intermetallic CrCo2Ni2 (#12); PET-OMat-S (machine-learned potential); bulk elastic modulus: 172 GPa
InAl4P3As2 (#44); PBEsol; bulk elastic modulus: 77 GPa